Simulation summary

formula & system & theory & remark & E$_{th}$ (thermochemical, 0 K) [eV] \\
\hline
gas-phase dissociative ionization e⁻ + InH(OMe) → InH⁺ + OCH3 + 2 e⁻ & - & PBE0-D3(BJ)//ωB97X-D3(BJ) & not checked against measurements & 9.65 \\
electron-impact ion-pair formation from gas-phase CH$_2$SiH$_3$ yielding SiH$_3$⁺ and CH$_2$⁻ & parent molecule: silylmethyl radical & CCSD(T)//ωB97X-D3(BJ) & not checked against measurements & 11.59 \\
gas-phase dissociative electron attachment e⁻ + Hthd → (CH3)3CC(OH)CHCO⁻ (rearranged) + tBu & parent molecule: 2,2,6,6-tetramethyl-3,5-heptanedione (enol) & r2SCAN-D4//ωB97X-D3(BJ) & not checked against measurements & 0.45 \\
gas-phase dissociative electron attachment e⁻ + InH(OMe) → InH⁻ + OCH3 & - & B2GP-PLYP-D3(BJ)//ωB97X-D3(BJ) & not checked against measurements & 1.59 \\
gas-phase ion-pair formation e⁻ + Ni(CO)3(PMe3) → Ni(CO)3⁻ + PMe3⁺ + e⁻ & - & B2GP-PLYP-D3(BJ)//ωB97X-D3(BJ) & not checked against measurements; the double hybrid and the other functionals disagree; spin-contaminated & 8.83 \\
gas-phase ion-pair dissociation e⁻ + ZrO(OH) → Zr(OH)⁺ + O⁻ + e⁻ & - & r2SCAN-D4//ωB97X-D3(BJ) & not checked against measurements & 12.45 \\
ZnCl$_2$⁻ + H$_2$O channel of dissociative attachment to ZnCl$_2$(OH$_2$) in the gas phase & - & PBE0-D3(BJ)//ωB97X-D3(BJ) & not checked against measurements & -0.61 \\
gas-phase ion-pair dissociation e⁻ + HfF$_3$Cl → HfF$_3$⁺ + Cl⁻ + e⁻ & - & PBE0-D3(BJ)//ωB97X-D3(BJ) & not checked against measurements & 9.76 \\
gas-phase negative ion formation via e⁻ + SiHClBr → SiClBr⁻ + H & - & PBE0-D3(BJ)//ωB97X-D3(BJ) & not checked against measurements & 0.64 \\
gas-phase negative ion formation via e⁻ + CHFBr$_2$ → CHFBr⁻ + Br & - & PBE0-D3(BJ)//ωB97X-D3(BJ) & not checked against measurements & 1.54 \\
C$_2$F$_2$⁺ + H + 2e⁻ channel in electron ionization of gas-phase CHF=CF & parent molecule: 1,2-difluorovinyl radical & B2GP-PLYP-D3(BJ)//ωB97X-D3(BJ) & not checked against measurements & 13.63 \\
gas-phase electron-impact dissociative ionization AlClBr$_2$ + e⁻ → Cl⁺ + AlBr$_2$ + 2e⁻ & - & ωB97M-V//ωB97X-D3(BJ) & not checked against measurements & 17.92 \\
gas-phase dissociative ionization e⁻ + GaH(OiPr) → GaH + OiPr⁺ (rearranged) + 2 e⁻ & - & PBE0-D3(BJ)//ωB97X-D3(BJ) & not checked against measurements & 7.99 \\
gas-phase dissociative ionization e⁻ + AlH(SiMe3) → AlH⁺ + SiMe3 + 2 e⁻ & - & B2GP-PLYP-D3(BJ)//ωB97X-D3(BJ) & not checked against measurements & 9.64 \\
the gas-phase dissociative ionization e⁻ + SiOF2 → SiF2 + O⁺ + 2 e⁻ & - & CCSD(T)//ωB97X-D3(BJ) & not checked against measurements & 18.73 \\
gas-phase ion-pair formation e⁻ + SiMe2(OSiMe3) → SiMe2⁺ + OSiMe3⁻ + e⁻ & - & ωB97M-V//ωB97X-D3(BJ) & not checked against measurements & 9.26 \\
gas-phase dissociative electron attachment e⁻ + MoCp2(NH2) → MoCp2 + NH2⁻ & - & B2GP-PLYP-D3(BJ)//ωB97X-D3(BJ) & not checked against measurements & 1.82 \\
gas-phase ion-pair formation e⁻ + n-C6H14 → CH3CHCH2CH2CH2CH3⁺ + H⁻ + e⁻ & parent molecule: hexane & CCSD(T)//ωB97X-D3(BJ) & not checked against measurements & 10.49 \\
dissociative electron capture by gaseous CHF$_2$CF$_2$CH$_2$F to give CHF$_2$CF$_2$CH$_2$ + F⁻ & parent molecule: 1,1,2,2,3-pentafluoropropane & PBE0-D3(BJ)//ωB97X-D3(BJ) & not checked against measurements & 1.33 \\
the gas-phase dissociative ionization e⁻ + Et2S → CH3CH2S + C2H5⁺ + 2 e⁻ & parent molecule: diethyl sulfide & B2GP-PLYP-D3(BJ)//ωB97X-D3(BJ) & not checked against measurements & 11.03 \\
the gas-phase dissociative electron attachment e⁻ + Li(MeCp) → Li⁻ + MeCp & - & r2SCAN-D4//ωB97X-D3(BJ) & not checked against measurements & 2.84 \\
gas-phase ion-pair formation e⁻ + AlH(OEt) → AlH⁻ + OEt⁺ (rearranged) + e⁻ & - & B2GP-PLYP-D3(BJ)//ωB97X-D3(BJ) & not checked against measurements & 9.67 \\
gas-phase dissociative ionization e⁻ + CoCl2(OMe2) → CoCl2 + Me2O⁺ + 2 e⁻ & - & PBE0-D3(BJ)//ωB97X-D3(BJ) & not checked against measurements & 10.44 \\
the gas-phase dissociative electron attachment e⁻ + TiCl3(NEtMe) → TiCl3 + NEtMe⁻ & - & B2GP-PLYP-D3(BJ)//ωB97X-D3(BJ) & not checked against measurements & 2.84 \\
the gas-phase ion-pair formation e⁻ + SnH3(SiH3) → SnH3⁻ + SiH3⁺ + e⁻ & - & CCSD(T)//ωB97X-D3(BJ) & not checked against measurements & 9.04 \\
gas-phase DEA reaction e⁻ + CdI → Cd + I⁻ & - & ωB97M-V//ωB97X-D3(BJ) & not checked against measurements & -1.93 \\
gas-phase dissociative ionization e⁻ + RuCpEt(CO) → RuCp(CO) + C2H5⁺ + 2 e⁻ & - & ωB97M-V//ωB97X-D3(BJ) & not checked against measurements & 10.95 \\
gas-phase dissociative electron attachment e⁻ + AsMe → As + CH3⁻ & - & PBE0-D3(BJ)//ωB97X-D3(BJ) & not checked against measurements & 2.49 \\
gas-phase dissociative electron attachment e⁻ + PHEt → PEt⁻ + H & - & ωB97M-V//ωB97X-D3(BJ) & not checked against measurements & 2.49 \\
gas-phase ion-pair formation e⁻ + InMe(SMe) → InMe⁺ + SMe⁻ + e⁻ & - & r2SCAN-D4//ωB97X-D3(BJ) & not checked against measurements & 7.25 \\
gas-phase dissociative ionization e⁻ + SiH3(NHtBu) → SiH2(NHtBu)⁺ + H + 2 e⁻ & - & B2GP-PLYP-D3(BJ)//ωB97X-D3(BJ) & not checked against measurements & 9.86 \\
gas-phase dissociative ionization e⁻ + ZnEt(NEtMe) → Zn(NEtMe) + C2H5⁺ + 2 e⁻ & - & B2GP-PLYP-D3(BJ)//ωB97X-D3(BJ) & not checked against measurements & 11.03 \\